DFT results

At the HSE06+D3 level, scandium thiophosphate (P-1) shows a cell length a of 6.204 angstrom, a cell length b of 6.467 angstrom, a c of 6.819 angstrom, a density of 2.513 g/cm³, a ⟨dNN⟩ of 2.110 angstrom and a mean interlayer distance of 6.806 angstrom.